DFT results

When the Ca_{Ga}–Mn_{Ga} complex in α-GaN (charge -1, spin 2, about Cs symmetry, nucleus: Mn with 4 N at 1.87 to 2.04 Å, part of the defect and with the most spin) is calculated with PBEsol on HSE06 geometries (remark: not checked against measurements), the nuclear quadrupole coupling constant of ⁵⁵Mn is 27.6 MHz.